## reaction cyclo[CH(CH(CH3)2)CH2CH2CH(CH3)CH2CH2]* → cyclo[C(CH(CH3)2)CH2CH2CH(CH3)CH2CH2]* + H* on Ru(10-15)
harmonic transition-state theory on RPBE//rev-vdW-DF2 results
remark: the reactant is unbound in this method, so this means little
log10 of the forward rate constant in s⁻¹ at 200 °C: 4.0
log10 of the forward rate constant in s⁻¹ at 300 °C: 5.5
log10 of the forward rate constant in s⁻¹ at 400 °C: 6.6

## hydroxylated monoclinic HfO2(-111) slab carrying 2.3 bridging and 2.3 terminal OH groups per square nanometer, band of the skeletal bend at Hf bonded to seven O (mixed with the symmetric Hf-O stretch of OH bonded to two Hf; skeletal bend at Hf bonded to two Cl and four O; 2 modes per cell) at the reacting site after the step O-HfCl3* + H2O → O-HfCl2(OH)* + HCl (earlier: HfCl4 binds at O-H and loses Cl as HCl), 1.3 nm² cell
r2SCAN+rVV10 results
remark: such values missed their lab check in r2SCAN+rVV10; the product may have lower forms; less sure, as it couples to atoms that were held
harmonic band position averaged over modes with intensities as weights: 512 cm^-1
ω_harm (D in place of H): 502 cm^-1

## gas-phase dissociative electron attachment e⁻ + IrCp(NMe3) → IrCp⁻ + NMe3
r2SCAN-D4//ωB97X-D3(BJ) results
remark: not checked against measurements
thermochemical onset at 0 K: 0.60 eV

## gaseous SeHEt, name: ethylhydridoselenium
ωB97X-D3(BJ) results
Hirshfeld charge q(Se): -0.04 e
Hirshfeld atomic charge of the terminal H on the Se centre: 0.04 e
Hirshfeld charge of the ethyl ligand: 0.00 e

## cubic diamond (C), Li_i, charge -1, no free-carrier scattering, 1e20 defects/cm³
HSE06 (partly with r2SCAN force constants) + T-matrix and Boltzmann transport results
remark: the same calculation in r2SCAN missed its lab check on dopants that give free carriers; from a small supercell, whose images affect the defect strongly
mode-averaged phonon-defect scattering rate at ν = 4 THz: 0.21 ns⁻¹
mode-averaged phonon-defect scattering rate at ν = 6 THz: 1.2 ns⁻¹
mode-averaged phonon-defect scattering rate at ν = 8 THz: 4.5 ns⁻¹
mode-averaged phonon-defect scattering rate at ν = 12 THz: 41 ns⁻¹
mode-averaged phonon-defect scattering rate at ν = 16 THz: 150 ns⁻¹
mode-averaged phonon-defect scattering rate at ν = 24 THz: 110 ns⁻¹

## osbornite (TiN), (V_Ti–Au_Ti) defect complex, in the lowest form on its migration path
r2SCAN results
remark: not checked against measurements
relaxation volume: 7.8 Å³

## β-Si3N4(0001) with 6.0 NH2/nm² and 6.0 NH/nm², band of the C-H stretch of CH bonded to two C and Hf (5 modes per cell) at the reacting site after the step N-H* + HfCp(NMe2)3 → N-Hf(C5H5)(NMe2)2* + HNMe2, 1.5 nm² cell
rev-vdW-DF2 results
remark: not checked against measurements; the product may have lower forms
per-cell infrared absorption intensity for light polarized normal to the surface: 2.8 km/mol

## Si (Fd-3m, No. 227), in biaxial tension in (111), equal strains in the plane, free along its normal
r2SCAN results
Si–Si bond length (most elongated bond, biaxial strain ε = 0%): 2.356 Å
Si–Si bond length (most elongated bond, biaxial strain ε = 0.8%): 2.369 Å
Si–Si bond length (most elongated bond, biaxial strain ε = 2%): 2.389 Å
Si–Si bond length (most elongated bond, biaxial strain ε = 4%): 2.424 Å
Si–Si bond length (most elongated bond, biaxial strain ε = 6%): 2.461 Å
Si–Si bond length (most elongated bond, biaxial strain ε = 8%): 2.499 Å

## vacuum-separated Hf0.5Zr0.5O2 (-111) slab containing 6 cation layers and constructed from the monoclinic structure (space group P21/c), Hf and Zr in alternate planes, bare, doped with 2 N for O and 1 O vacancy per 44 Å² cell, dopants in the second cation layer
one-shot HSE06 on r2SCAN+rVV10 orbitals and geometries results
remark: not checked against measurements; includes a move of the O vacancy to the surface; the k-mesh can miss a band edge
depth of the valence band maximum below the vacuum level of the face near the dopants: 6.91 eV
ionisation potential of the surface furthest from the dopants: 7.48 eV
electron affinity of the surface near the dopants: 1.87 eV
χ (surface far from the dopants): 2.45 eV
calculated VBM–CBM gap (counting any surface states): 5.0 eV

## dried amorphous SiO2 substrate with exposed, strained silicon sites and 1.4 × 10¹⁴ free OH groups per cm², surface Si atom (bonded to 3 O, and to N of the adsorbate; 1.4 Å below the adsorbate-free surface's top heavy atom) beside reacted Mo(NMe2)4 (split into C6H18MoN3 (on O) and C2H6N (on Si)), coverage 0.69 per nm²
HSE06 ΔSCF on r2SCAN+rVV10 geometries results
remark: its lab check passed, but had no case like this; one small patch, and a learned potential made the glass; the surface is metastable, as it has a lower form; other products may be lower; less sure, as electrons probably drifted into a level that the hole pulls down
Si 2p3/2 core-electron binding energy (CEBE) from the adsorbate-free substrate's vacuum level on a scale anchored to one measured line: 108.28 eV
Si 2p3/2 CLS relative to the substrate component: -0.57 eV

## interstitial H near the interface of amorphous HfO2 on monolayer MoS2, 4.3 Å into the amorphous HfO2 from interface 1, bonded to 1 Hf + 1 O at charge +1, bonded to 2 Hf at charge -1
HSE06+D3(BJ) results
remark: one site in one model; one charge is only metastable; its depth differs with its charge; this method missed its lab check
Fermi level at the +1/-1 charge-state crossover, relative to the monolayer MoS2 VBM: 2.80 eV
transition level below conduction band of monolayer MoS2 (+1/-1): -0.68 eV
+1/-1 trap level above the valence band edge of amorphous HfO2: 3.65 eV
trap depth below the conduction band of amorphous HfO2, +1/-1 transition: 1.91 eV

## copper (111) surface with adsorbed CHC, 0.9 nm² cell
RPBE//rev-vdW-DF2 results
integral formation energy per adsorbate at 1.1 nm⁻², CH4(g)/H2(g) references: 4.56 eV
integral formation energy per adsorbate at 4.4 nm⁻², CH4(g)/H2(g) references: 4.61 eV
integral formation energy per adsorbate at 5.5 nm⁻², CH4(g)/H2(g) references: 4.61 eV
integral formation energy per adsorbate at 6.7 nm⁻², CH4(g)/H2(g) references: 4.69 eV
integral formation energy per adsorbate at 7.8 nm⁻², CH4(g)/H2(g) references: 4.72 eV
integral formation energy per adsorbate at 8.9 nm⁻², CH4(g)/H2(g) references: 4.86 eV

## pair of neutral B and Rh atoms in vacuum, lowest electronic state found, relative to the separate atoms
scalar-relativistic Hartree-Fock results
remark: not checked against measurements
pair potential V(r) at r = 0.125 Å: 10306.2 eV
pair potential V(r) at r = 0.15 Å: 7463.5 eV
pair potential V(r) at r = 0.2 Å: 4404.5 eV
pair potential V(r) at r = 0.25 Å: 2828.7 eV
pair potential V(r) at r = 0.3 Å: 1866.7 eV
pair potential V(r) at r = 0.35 Å: 1268.0 eV

## Mo(110) (clean surface), reaction Mo-[C5H13O2Si]* + MoO2Cl2 → Mo-MoOCl2(O[C5H13O2Si])* at a full inhibitor layer of trimethoxy(propyl)silane (bound by Si(nPr)(OMe)3 → SiC5H13O2* + CH2O* + ½ H2; 2.0 per nm²), 1.54 nm² cell
rev-vdW-DF2//r2SCAN+rVV10 results
remark: not checked against measurements; the top may be a constrained point on the way into the layer
E_TS relative to the separated reactants: -0.49 eV

## [Ca(OH)(H2O)6]+ (solvent: water), capped trigonal prismatic, singlet
ωB97M-V/SMD//B3LYP-D4 with no outer waters results
bond order between calcium and coordinated OH⁻ from Wiberg analysis: 0.08
lowest Ca–O(H2O) WBI: 0.03
highest WBI among the Ca–H2O bonds: 0.06

## gas-phase ion-pair formation e⁻ + PhCHO → Ph⁻ + HCO⁺ + e⁻, parent molecule: benzaldehyde
ωB97M-V//ωB97X-D3(BJ) results
remark: not checked against measurements
thermochemical onset at 0 K: 11.30 eV

## amorphous InGaZnO_x (In/Ga/Zn molar ratio 5/1/3), O atom (bonded to 2 In and 2 Zn; 2.47 Å from the defect) at interstitial H (charge +1; as a hydroxyl; nearest metals Zn at 2.3 Å, In at 2.6 Å, In at 2.7 Å, In at 2.7 Å and Zn at 3.0 Å)
HSE06 on r2SCAN geometries results
remark: such values missed their lab check; a learned potential made the glass
¹⁷O quadrupole coupling C_Q (eQV_zz/h): 1.54 MHz

## HfSi2 (Cmcm, No. 63), off-center O on the Hf site
PBEsol + defect scattering theory results
remark: not checked against measurements
isotropic average of the dilute-limit defect resistivity per at.%: 94.7 μΩ cm per at.%

## gas-phase dissociation BMe(OMe) → B(OMe) + CH3
PBE0-D3(BJ)//ωB97X-D3(BJ) results
remark: not checked against measurements
BDE(0 K): 2.61 eV

## pair of neutral Ga and Sr atoms in vacuum, lowest electronic state found, relative to the separate atoms
scalar-relativistic Hartree-Fock results
remark: not checked against measurements
pair potential V(r) at r = 1.2 Å: 66.16 eV
pair potential V(r) at r = 1.3 Å: 46.05 eV
pair potential V(r) at r = 1.4 Å: 32.45 eV
pair potential V(r) at r = 1.5 Å: 23.17 eV
pair potential V(r) at r = 1.6 Å: 16.76 eV
pair potential V(r) at r = 1.8 Å: 9.013 eV

## defect complex of N_O and F near the interface of amorphous Al2O3 on amorphous InGaZnO4, 6.5 Å into the amorphous InGaZnO4 from interface 1
r2SCAN results
remark: one site in one model; the glass itself may hold the carrier; includes a wider rearrangement of the stack; the same calculation in HSE06 missed its lab check
0/-2 trap level above the valence band edge of amorphous InGaZnO4: 1.41 eV

## amorphous gallium zinc oxide with an atomic Ga:Zn ratio of 1:2, Ga atom (with a share of the trapped electrons; neighbours O at 1.90, 2.01 and 2.06 Å; nearest metal Zn at 2.57 Å; 1.47 Å from the defect) at an O vacancy (charge 0; the missing O was bonded to 1 Ga and 2 Zn; nearest metals Ga at 1.5 Å, Zn at 1.6 Å, Zn at 2.0 Å, Ga at 3.1 Å and Zn at 3.6 Å)
LAK ΔSCF on r2SCAN geometries results
remark: not checked against measurements; a learned potential made the glass
Ga 2p core-level shift (CLS) from the mean Ga binding energy in the pristine film: -0.01 eV

## amorphous In-Ga oxide (In:Ga = 2:1), In atom (bonded to 6 O; 2.38 Å from the defect) at an O vacancy holding two H (charge +2; as one H on metal and a hydroxyl; the missing O was bonded to 4 In; nearest metals In at 2.1 Å, In at 2.2 Å, In at 2.3 Å, In at 2.6 Å and In at 3.6 Å)
HSE06 on r2SCAN geometries results
remark: such values missed their lab check, which had only other elements; a learned potential made the glass; the sign means little, as η is near 1
C_Q(¹¹⁵In): -134 MHz

## amorphous Ga2O3, Ga atom (bonded to 4 O; 3.73 Å from the defect) at an O vacancy holding two H (charge 0; as two H on metals; the missing O was bonded to 3 Ga; nearest metals Ga at 1.8 Å, Ga at 1.8 Å, Ga at 2.5 Å, Ga at 3.1 Å and Ga at 3.5 Å)
r2SCAN results
remark: such values missed their lab check; a learned potential made the glass
⁷¹Ga quadrupole coupling C_Q (eQV_zz/h): 31.7 MHz
quadrupole asymmetry parameter η: 0.85